First-principles data

Compound & System & Method & Remark & Result \\
\hline
Al self-diffusion along the Σ11 (332)[1-10] symmetric tilt grain boundary in fcc Al & - & RPBE & the same calculation in r2SCAN missed its lab check & aluminum vacancy migration barrier in the [1-10] direction 0.28 eV; aluminum vacancy migration barrier in the [11-3] direction 0.55 eV; Al self-interstitial migration energy along [1-10] 0.38 eV \\
Al self-diffusion along the coherent interface of Al(111) with Ti-terminated TiN(111) & coincidence-site match of 1:1 surface cells, θ = 0°, TiN strain -5.6%, -5.6% & RPBE & the same calculation in r2SCAN missed its lab check; an idealized interface & aluminum vacancy migration barrier in the [-101] direction 0.61 eV; aluminum vacancy migration barrier in the [1-21] direction 0.61 eV \\